formula	symmetry	theory	theoretical density [g/cm^3]
Ba2Pd4AuSb3	P-4m2	r2SCAN	8.75